Computed values

We ran HSE06 on In3Al2P4Sb [Imm2] (-1.6% uniaxial strain along [100]) and found that its calculated energy gap is 1.0 eV.
When Y2GaSi2 [Immm] is calculated with HSE06, the calculated energy gap is 0.0 eV.